First-principles data

additional H atom in a-Ti35Si22N43, in one cell, at the highest saddle of the easiest endless path, with nearby atoms Si 1.89, Ti 2.20, Ti 2.37, Ti 2.49, Ti 2.78 Å away, without zero-point energy by PBEsol on rescaled r2SCAN geometries (remark: not checked against measurements; for H in metallic glasses such barriers are mostly above the measured ones; a learned potential made the glass) → activation energy for permeation per atom relative to H2 gas 0.73 eV, diffusion energy barrier 1.05 eV
additional H atom in a-Ru50Ta50, mean over cells, without zero-point energy by PBEsol on rescaled r2SCAN geometries (remark: the same calculation in r2SCAN missed its lab check on diffusion barriers; for H in metallic glasses such barriers are mostly above the measured ones; a learned potential made the glass) → activation energy for permeation per atom relative to H2 gas 0.09 eV, diffusion energy barrier 0.55 eV
an extra O atom in amorphous Ta75Si25, in one cell, at the highest saddle of the easiest endless path, with nearby atoms Ta 1.99, Ta 2.03, Ta 2.04, Ta 2.07 Å away, without zero-point energy by PBEsol on rescaled r2SCAN geometries (remark: not checked against measurements; for H in metallic glasses such barriers are mostly above the measured ones; a learned potential made the glass) → per-atom activation energy of the permeation coefficient with spin-triplet O2 gas as the reference -1.84 eV, diffusion energy barrier 2.13 eV
additional N atom in a-WN, mean over cells, without zero-point energy by PBEsol on rescaled r2SCAN geometries (remark: not checked against measurements; a cell of the glass isn't fully settled; a saddle's energy may be too low, if the glass itself settled; one hop may have a higher saddle; leaves out a cell with no converged saddle; exchange with the host's own atoms wasn't searched, and may be easier; for H in metallic glasses such barriers are mostly above the measured ones; a learned potential made the glass) → activation energy for permeation per atom relative to N2 gas 1.70 eV, diffusion energy barrier 2.37 eV
additional H atom in a-Ir45Ta55, in one cell, at the highest saddle of the easiest endless path, with nearby atoms Ir 1.68, Ta 1.88, Ta 1.91 Å away, without zero-point energy by r2SCAN meta-GGA (remark: this method missed its lab check on diffusion barriers; for H in metallic glasses such barriers are mostly above the measured ones; a learned potential made the glass) → activation energy for permeation per atom relative to H2 gas 0.52 eV, diffusion energy barrier 1.09 eV
additional O atom in a-W4N, in one cell, at the highest saddle of the easiest endless path, with nearby atoms W 2.00, W 2.00, W 2.10, W 2.11 Å away, without zero-point energy by r2SCAN meta-GGA (remark: not checked against measurements; for H in metallic glasses such barriers are mostly above the measured ones; a learned potential made the glass) → per-atom activation energy of the permeation coefficient with spin-triplet O2 gas as the reference -0.84 eV
additional C atom in a-TiSi, in one cell, at the highest saddle of the easiest endless path, with nearby atoms Si 1.87, Si 1.93, Ti 2.01, Ti 2.05, Ti 2.39 Å away, without zero-point energy by PBEsol on rescaled r2SCAN geometries (remark: not checked against measurements; for H in metallic glasses such barriers are mostly above the measured ones; a learned potential made the glass) → activation energy of permeation (per atom, from diamond) 1.34 eV, diffusion energy barrier 2.28 eV
additional F atom in a-Ta36Si14N50, in one cell, at the highest saddle of the easiest endless path, with nearby atoms Ta 2.05, Si 2.09, Ta 2.09, N 2.27, N 2.31, Ta 2.55 Å away, without zero-point energy by r2SCAN meta-GGA (remark: not checked against measurements; for H in metallic glasses such barriers are mostly above the measured ones; a learned potential made the glass) → activation energy for permeation per atom relative to F2 gas -1.24 eV, diffusion energy barrier 2.93 eV
additional C atom in a-Ta36Si14N50, in one cell, at the highest saddle of the easiest endless path, with nearby atoms N 1.37, Ta 2.05, Ta 2.15, Ta 2.43 Å away, without zero-point energy by RPBE on rescaled r2SCAN geometries (remark: not checked against measurements; for H in metallic glasses such barriers are mostly above the measured ones; a learned potential made the glass) → activation energy of permeation (per atom, from diamond) 3.11 eV, diffusion energy barrier 2.78 eV
additional H atom in a-Ta36Si14N50, in one cell, at the highest saddle of the easiest endless path, with nearby atoms Si 1.56, Ta 1.81, Ta 1.84 Å away, without zero-point energy by r2SCAN meta-GGA (remark: not checked against measurements; for H in metallic glasses such barriers are mostly above the measured ones; a learned potential made the glass) → activation energy for permeation per atom relative to H2 gas 1.51 eV, diffusion energy barrier 2.35 eV
additional F atom in a-WSi2, mean over cells, without zero-point energy by r2SCAN meta-GGA (remark: not checked against measurements; a cell of the glass isn't fully settled; an unconverged hop may be higher; for H in metallic glasses such barriers are mostly above the measured ones; a learned potential made the glass) → activation energy for permeation per atom relative to F2 gas -0.32 eV
additional O atom in a-Ta50Si20N30, in one cell, at the highest saddle of the easiest endless path, with nearby atoms Ta 2.02, Ta 2.17, Ta 2.27 Å away, without zero-point energy by PBEsol on rescaled r2SCAN geometries (remark: not checked against measurements; for H in metallic glasses such barriers are mostly above the measured ones; a learned potential made the glass) → per-atom activation energy of the permeation coefficient with spin-triplet O2 gas as the reference -1.30 eV
additional O atom in a-Ti35Si22N43, mean over cells, without zero-point energy by RPBE on rescaled r2SCAN geometries (remark: not checked against measurements; for H in metallic glasses such barriers are mostly above the measured ones; a learned potential made the glass) → per-atom activation energy of the permeation coefficient with spin-triplet O2 gas as the reference -1.50 eV
additional Cl atom in a-Ti35Si22N43, mean over cells, without zero-point energy by r2SCAN meta-GGA (remark: not checked against measurements; the chain of hops may not join up in DFT; for H in metallic glasses such barriers are mostly above the measured ones; a learned potential made the glass) → activation energy for permeation per atom relative to Cl2 gas 2.27 eV
additional Cl atom in a-Ta2N, in one cell, at the highest saddle of the easiest endless path, with nearby atoms Ta 2.34, Ta 2.38, Ta 2.46, Ta 2.48, Ta 2.57, N 2.68, Ta 2.77, Ta 2.89 Å away, without zero-point energy by RPBE on rescaled r2SCAN geometries (remark: not checked against measurements; for H in metallic glasses such barriers are mostly above the measured ones; a learned potential made the glass) → activation energy for permeation per atom relative to Cl2 gas 3.41 eV
additional B atom in a-MoN, in one cell, at the highest saddle of the easiest endless path, with nearby atoms N 1.43, N 1.45, Mo 2.09, Mo 2.31, Mo 2.40, Mo 2.45, Mo 2.61 Å away, without zero-point energy by RPBE on rescaled r2SCAN geometries (remark: not checked against measurements; the chain of hops may not join up in DFT; for H in metallic glasses such barriers are mostly above the measured ones; a learned potential made the glass) → activation energy of permeation (per atom, from α-rhombohedral B) 2.01 eV, diffusion energy barrier 3.02 eV